Computed values

ordered Hf<sub>0.5</sub>Zr<sub>0.5</sub>O<sub>2</sub> (Pc, #7), defect pair of a F dopant on an O site and a Sr dopant on a Hf site, polar orthorhombic phase, Hf and Zr in alternate (001) planes, charge 0, spin 1/2, on the O site with 2 Hf and 1 Zr at a mean 2.11 Å, about C1 symmetry, nucleus: O with 1 Hf at 2.01 Å, 1 Zr at 2.14 Å, 1 O at 2.26 Å and 1 Sr at 2.52 Å, 2.26 Å from the atom with the most spin; hybrid DFT (HSE06) (remark: this charge is never the stable one; the defect's images may have set the spin's place); local p-channel spin population (PAW-sphere projection): 0.391 electrons
hafnia (HfO<sub>2</sub>) (Pca2<sub>1</sub>, #29), defect pair of a La dopant on a Hf site and a La dopant on a Hf site, charge -1, spin 1/2, about C1 symmetry, nucleus: O with 3 Hf at 2.07 to 2.14 Å, 2.68 Å from the atom with the most spin; hybrid DFT (HSE06) (remark: this charge is never the stable one; the defect's images may have set the spin's place; the electron may be partly the host's own); local p-channel spin population (PAW-sphere projection): 0.029 electrons
rutile germania (P4<sub>2</sub>/mnm, #136), Co dopant on a Ge site, charge -2, spin 3/2, about D2h symmetry, nucleus: O with 2 Ge at 1.81 Å and 1 Co at 2.01 Å, 2.01 Å from the atom with the most spin, mean of 4 alike; hybrid DFT (HSE06); local p-channel spin population (PAW-sphere projection): 0.030 electrons
monoclinic zirconium dioxide, defect pair of a F dopant on an O site and a N dopant on an O site, charge +1, spin 1/2, on the O site with 3 Zr at a mean 2.09 Å and the O site with 3 Zr at a mean 2.09 Å, about C1 symmetry, nucleus: N with 3 Zr at 2.13 to 2.20 Å, part of the defect and with the most spin; hybrid DFT (HSE06) (remark: this charge is never the stable one); local p-channel spin population (PAW-sphere projection): 0.516 electrons
corundum (aluminum oxide), defect pair of a Hf dopant on an Al site and a missing Al atom, charge +1, spin 3/2, about C1 symmetry, nucleus: O with 4 Al at 1.88 to 2.05 Å, 5.12 Å from the atom with the most spin; hybrid DFT (HSE06) (remark: the ground state is unsure); local p-channel spin population (PAW-sphere projection): 0.173 electrons
monoclinic gallium(III) oxide, defect pair of a Ge dopant on a Ga site and a N dopant on an O site, charge +1, spin 1/2, on the Ga site with 4 O at a mean 1.84 Å and the O site with 3 Ga at a mean 1.87 Å, about C1 symmetry, nucleus: O with 3 Ga at 1.85 to 1.95 Å, 2.66 Å from the atom with the most spin; hybrid DFT (HSE06); local p-channel spin population (PAW-sphere projection): 0.055 electrons
alpha-quartz silica, Os dopant on a Si site, charge +2, spin 1, about C2 symmetry, nucleus: O with 1 Si at 1.72 Å and 1 Os at 1.77 Å, 1.77 Å from the atom with the most spin, mean of 2 alike; hybrid DFT (HSE06) (remark: the ground state is unsure); local p-channel spin population (PAW-sphere projection): 0.139 electrons
rutile SnO2 (P42/mnm), In on Sn's site next to N on O's site, charge +3, spin 1/2, about C1 symmetry, nucleus: O with 1 N at 1.34 Å and 2 Sn at 2.16 to 2.35 Å, 1.34 Å from the atom with the most spin; hybrid DFT (HSE06); local p-channel spin population (PAW-sphere projection): 0.160 electrons
cubic yttria (Ia-3, #206), defect pair of an O interstitial and an O interstitial, charge +1, spin 1/2, about C1 symmetry, nucleus: O with 4 Y at 2.21 to 2.33 Å, 2.88 Å from the atom with the most spin; hybrid DFT (HSE06); local p-channel spin population (PAW-sphere projection): 0.017 electrons
zinc-blende GaAs (F-43m), N on As's site next to O on As's site, charge 0, spin 1/2, about Cs symmetry, nucleus: O with 3 Ga at 1.99 to 2.00 Å, part of the defect, 3.26 Å from the atom with the most spin; hybrid DFT (HSE06) (remark: this charge is never the stable one); local p-channel spin population (PAW-sphere projection): 0.020 electrons
rutile titanium dioxide, Ni dopant on a Ti site, charge +2, spin 1, about Cs symmetry, nucleus: O with 1 Ni at 1.87 Å and 2 Ti at 1.93 to 2.10 Å, 2.6 Å from the atom with the most spin; hybrid DFT (HSE06) (remark: a lower, rearranged state exists; the ground state is unsure); local p-channel spin population (PAW-sphere projection): 0.053 electrons
aluminum nitride (AlN), defect pair of an Y dopant on an Al site and a Zn dopant on an Al site, charge +1, spin 1, about C1 symmetry, nucleus: N with 3 Al at 1.91 Å and 1 Zn at 2.19 Å, 3.31 Å from the atom with the most spin; hybrid DFT (HSE06); local p-channel spin population (PAW-sphere projection): 0.390 electrons
bixbyite In2O3 (Ia-3), Zr on In's site next to interstitial O, charge 0, spin 1/2, on the In site with 6 O at a mean 2.19 Å, about C1 symmetry, nucleus: O with 1 Zr at 2.08 Å, 1 O at 2.09 Å and 2 In at 2.09 to 2.19 Å, 2.09 Å from the atom with the most spin; hybrid DFT (HSE06) (remark: this charge is never the stable one); local p-channel spin population (PAW-sphere projection): 0.343 electrons
gallium nitride (GaN), defect pair of a Fe dopant on a Ga site and an O dopant on a N site, charge 0, spin 2, about Cs symmetry, nucleus: N with 3 Ga at 1.90 to 1.92 Å and 1 Fe at 2.07 Å, 2.07 Å from the atom with the most spin; hybrid DFT (HSE06); local p-channel spin population (PAW-sphere projection): 0.021 electrons
sinoite (disilicon dinitride oxide), defect pair of an Al dopant on a Si site and antisite O on the N sublattice, charge +1, spin 1/2, about C1 symmetry, nucleus: O with 2 Si at 1.61 to 1.64 Å, 2.72 Å from the atom with the most spin; hybrid DFT (HSE06); local p-channel spin population (PAW-sphere projection): 0.026 electrons
zircon-type hafnium silicate, Ni dopant on a Hf site, charge 0, spin 1, about C1 symmetry, nucleus: O with 1 Si at 1.62 Å, 1 Ni at 2.12 Å and 1 Hf at 2.17 Å, 2.12 Å from the atom with the most spin; hybrid DFT (HSE06); local p-channel spin population (PAW-sphere projection): 0.023 electrons